First-principles data

With SCAN, we obtain for Au2In (Amm2) (remark: doubtful: it includes the strain energy of another functional's geometry) a formation energy of -0.12 eV/atom.
Calculations on SiGe (Cm) with DFT-PBEsol yield a formation energy of 0.01 eV/atom.
With DFT-PBE, we obtain for Ni₃RuSi₈ (#123) a formation energy of -0.35 eV/atom.
With DFT (r2SCAN), we obtain for TiGe (P63/mmc) (started as NiAs type) a formation energy of -0.49 eV/atom.